Simulation summary

wurtzite AlN alloyed with Zn and Si at 8.33% and 8.33% of the cation sites, respectively, stress-free, one quasi-random Al40Zn4Si4N48 cell by DFT-PBEsol (remark: the same calculation in r2SCAN+rVV10 missed its lab check) -> high-frequency dielectric constant perpendicular to the c axis 4.70, high-frequency dielectric constant parallel to the c axis 4.96
amorphous Al2O3 with 7.2 OH per nm², reaction [C4H11O3Si]* + Mo(CO)6 → [C4H11O3Si]Mo(CO)5* + CO at a full inhibitor layer of butyltrihydroxysilane (bound by Si(nBu)(OH)3 + OH* → SiC4H11O3* + H2O; 3.6 per nm²), less one molecule per cell,, 1.11 nm² cell by ωB97M-V//r2SCAN+rVV10 (remark: not checked against measurements; one patch of a glass that a learned potential made; the reference layer relaxed to a lower form; the slab has a lower form) -> transition-state energy relative to the separated reactants 0.51 eV, energy barrier with respect to the adsorbed state 1.31 eV, reaction energy to the adsorbed products, relative to the separated reactants -0.06 eV, energy of the separated products relative to the separated reactants 0.13 eV
a-SiO₂ with an OH site density of 4.1 sites/nm², reaction [C2H3O2]* + Mo(CO)6 → [C2H3O2]Mo(CO)5* + CO at a full inhibitor layer of acetic acid (bound by AcOH + OH* → C2H3O2* + H2O; 3.4 per nm²), 1.45 nm² cell by HSE06-D3(BJ)//r2SCAN+rVV10 (remark: not checked against measurements; one patch of a glass that a learned potential made; the slab has a lower form) -> reaction energy to the adsorbed products, relative to the separated reactants 0.15 eV, energy of the separated products relative to the separated reactants 0.37 eV
gaseous ZrCpH, name: (cyclopentadienyl)hydridozirconium by B2GP-PLYP-D3(BJ)//ωB97X-D3(BJ) (remark: the singlet is spin-contaminated, so the true gap is probably about twice this) -> Eel(S = 0) − Eel(S = 1) 0.13 eV
pristine Mo(110), reaction Ru(EtCp)2 → C14H17Ru* + H* (by C-H scission; Ru(EtCp)2 = bis(ethylcyclopentadienyl)ruthenium) at a full inhibitor layer of (dimethylamino)trimethylsilane (bound by SiMe3(NMe2) → SiC5H14N* + ½ H2; 2.0 per nm²), 1.54 nm² cell, gas at 10 Pa by transition-state theory on r2SCAN+rVV10 (remark: not checked against measurements; assumes that the H is carried off; the inhibitors move aside, over an unknown barrier; with estimated vibrations) -> log10 of the net rate per site in s⁻¹ at 150 °C, for this reaction in the absence of competing ones -5.2, log10 of the net rate per site in s⁻¹ at 250 °C, for this reaction in the absence of competing ones -4.5, log10 of the net rate per site in s⁻¹ at 350 °C, for this reaction in the absence of competing ones -4.0
m-phase ZrO₂(010) film between TiN(001) contacts, O atom (bonded to 2 Zr at 1.96 to 2.24 Å and 1 Ti at 1.98 Å; 2.0 Å into the monoclinic ZrO2(010) from the electrode's outer plane) in a stack by DFT-r2SCAN (remark: one small model of the interface; the stack has a lower, rebuilt form; the stack's own moments are left out) -> ground-state Bader charge of O -1.27 e, number of electrons gained by the core-ionized atom in bands within ~1 eV of EF -0.01
gas-phase reaction NiF2 → NiF + F by r2SCAN-D4//PBE0-D3(BJ) (remark: the program warned about an electronic state) -> bond strength as the dissociation enthalpy at T = 298 K 515.5 kJ/mol
a-InGaZnO (In:Ga:Zn = 1:1:4), Zn atom (with a share of the trapped electrons; neighbours O at 1.87, 2.00 and 2.49 Å; nearest metal Zn at 2.48 Å; 1.58 Å from the defect) at an O vacancy holding one H (charge -1; as H on metal; the missing O was bonded to 1 In, 1 Ga and 2 Zn; nearest metals Zn at 1.6 Å, In at 1.6 Å, Zn at 2.1 Å, Zn at 2.4 Å and Ga at 2.9 Å) by DFT-r2SCAN (remark: not checked against measurements; a learned potential made the glass; it may ionize in a larger cell; metals trap two of the electrons, and in HSE06 such forms are almost never as stable as charge +1; without the cell's charged background, about 0.2 eV higher per unit of positive charge; with the core hole its sign may differ) -> Zn 1s binding energy shift without final-state effects, relative to the Zn average in the defect-free film 0.96 eV, initial-state contribution to the Zn 1s binding energy shift, referenced to the same atom with no defect present 0.62 eV
a-InGaZnO₄ model prepared by cooling at 3 K/ps, Ga atom (neighbours O at 1.82, 1.86, 1.86 and 1.96 Å; nearest metal In at 3.01 Å; 2.01 Å from the defect) at an O vacancy (charge +1; the missing O was bonded to 1 In, 1 Ga and 2 Zn; nearest metals In at 1.7 Å, Ga at 2.0 Å, Zn at 2.3 Å, Zn at 2.6 Å and Ga at 3.5 Å) by DFT-r2SCAN (remark: not checked against measurements; a learned potential made the glass; this method's Ga and In couplings were 30 to 70% too small in two measured radicals; the isotropic part lacks core polarization; this form is never the stable one in HSE06) -> a_iso for ⁶⁹Ga -29.1 MHz, ⁶⁹Ga principal HFCC (smallest in magnitude) -23.3 MHz, gallium-69 principal hyperfine parameter A of intermediate magnitude -31.7 MHz, ⁶⁹Ga hyperfine tensor eigenvalue of greatest magnitude -32.2 MHz
beta-Si3N4 [P63/m], Mn on Si's site, charge -2, spin 5/2, about Cs symmetry, nucleus: Mn with 4 N at 1.97 to 1.99 Å, part of the defect and with the most spin by r2SCAN on HSE06 geometries (remark: not checked against measurements) -> manganese-55 quadrupolar coupling constant 13.7 MHz
Σ35 (513)[11-2] symmetric tilt grain boundary in fluorite CoSi2 by r2SCAN + Landauer transport (remark: this method missed its lab check on pure metals' clean boundaries) -> resistance–area product (RA) 2.90 fΩ m², average reflection probability R 70.0 %, conductance per area from the Landauer formula 0.2411 ×10¹⁵ S/m²
amorphous Si₂N₂O surface terminated with 1.7 NH₂, 3.4 OH and 3.4 NH groups per nm², band of the Si-N stretch of NH2 bonded to Si (mixed with the motion of the slab's own bonds; antisymmetric Si-N stretch of NH bonded to two Si; 3 modes per cell), 1.2 nm² cell by r2SCAN+rVV10 (remark: one small patch, and a learned potential made the glass) -> average length of the stretching bonds 1.703 angstrom, interatomic force constant along the bond axis, from the Cartesian Hessian 23.6 eV/Å², proportion of the band due to the named motion 31 %
the reaction Rh(acac)(cod)* → Rh(acac)* + cod* on Rh(211) precovered with 11.2 H per nm², 1.78 nm² cell, acac: acetylacetonate, cod: 1,5-cyclooctadiene by RPBE//rev-vdW-DF2 (remark: a lower path may have been missed; only an estimate, as no saddle converged) -> transition-state energy relative to the gas-phase reactant 1.89 eV
all-amorphous Al₂O₃-on-Si₃N₄ stack, O atom (bonded to 2 Si at 1.61 to 1.69 Å with an angle of 139°; 0.6 Å into the amorphous Si3N4 from the interface) in a stack by r2SCAN ΔSCF on HSE06 geometries (remark: atoms' shifts narrowly missed their lab check; one small model of the interface; the band offset between the layers probably has the wrong sign) -> ΔBE(O 1s) vs. the amorphous Al₂O₃ interior mean 0.50 eV
gas-phase dissociation Fe(CO)3(CNMe)⁺ → Fe(CO)3⁺ + CNMe, CNMe: methyl isocyanide by ωB97M-V//ωB97X-D3(BJ) (remark: not checked against measurements; far from the other functionals; a ground state's spin is unsure) -> 0 K dissociation energy 2.01 eV
Cu₇Cd₄As [#58], r2SCAN structure, axes c < a < b by LAK + Boltzmann transport with a constant mean free path (remark: not checked against measurements) -> transverse ordinary magnetoresistance Δρ/ρ0 (three-axis mean, B × mean free path = 100 T·nm) 5.8 %, transverse ordinary magnetoresistance Δρ/ρ0 (three-axis mean, B × mean free path = 1000 T·nm) 110 %, longitudinal orbital MR ratio [ρ(B) − ρ(0)]/ρ(0) at Bℓ = 100 T nm, three-axis mean 2.9 %, longitudinal orbital MR ratio [ρ(B) − ρ(0)]/ρ(0) at Bℓ = 1000 T nm, three-axis mean 38 %